## Ta$_{2}$Nb$_{4}$MoC$_{7}$ [R-3m], Sn$_{\mathrm{Ta}}$, 25% Sn substitution
PBEsol results
density of states N(E) averaged over approximately E$_{F}$ ± 0.4 eV: 0.348 states/eV per atom

## Y$_{4}$AsSe$_{3}$ [Pm-3m], La$_{\mathrm{Y}}$ (next to 2 As and 4 Se), 1 of 16 replaced
PBEsol results
density of states N(E) averaged over approximately E$_{F}$ ± 0.4 eV: 0.444 states/eV per atom

## fluorite-type PtIn$_{2}$
LDA (VWN) results
density of states N(E) averaged over approximately E$_{F}$ ± 0.4 eV: 0.396 states/eV per atom

## HfTiP [P31m], Sc$_{\mathrm{Hf}}$, 1 of 9 replaced
r2SCAN+rVV10 results
density of states N(E) averaged over approximately E$_{F}$ ± 0.4 eV: 0.730 states/eV per atom

## Nb$_{4}$SnC$_{2}$P [P-6m2]
optB88-vdW results
density of states N(E) averaged over approximately E$_{F}$ ± 0.4 eV: 0.433 states/eV per atom

## Pd$_{6}$CoAl$_{2}$ [Fmmm]
SOGGA results
density of states N(E) averaged over approximately E$_{F}$ ± 0.4 eV: 0.786 states/eV per atom
spin polarization near the Fermi level: -55.54 %
highest spin magnetic moment among all atomic sites: 1.834 μ_B

## AuAl [P-31m], Tl$_{\mathrm{Al}}$, 1 of 18 replaced
r2SCAN results
density of states N(E) averaged over approximately E$_{F}$ ± 0.4 eV: 0.201 states/eV per atom

## SnGe [Cm], P substituting for Ge (site 4 of 4), 1 in 16
LDA results
density of states N(E) averaged over approximately E$_{F}$ ± 0.4 eV: 0.194 states/eV per atom

## Ba$_{2}$IrAl [R3m]
HSE12s results
density of states N(E) averaged over approximately E$_{F}$ ± 0.4 eV: 0.817 states/eV per atom

## L10 VIr, Zn$_{\mathrm{V}}$, 1 of 16 replaced
PBEsol results
density of states N(E) averaged over approximately E$_{F}$ ± 0.4 eV: 1.034 states/eV per atom

## MgZrRhZn [F-43m]
r2SCAN results
density of states N(E) averaged over approximately E$_{F}$ ± 0.4 eV: 0.606 states/eV per atom

## IrCo2Ni3Si6 [Pmm2], neutral Ni vacancy (site 1 of 3), 48-atom cell
r2SCAN+rVV10 results
density of states N(E) averaged over approximately E$_{F}$ ± 0.4 eV: 0.257 states/eV per atom
spin polarization near the Fermi level: -20.90 %
total magnetization of the cell: 4.537 μ_B
highest spin magnetic moment among all atomic sites: 0.737 μ_B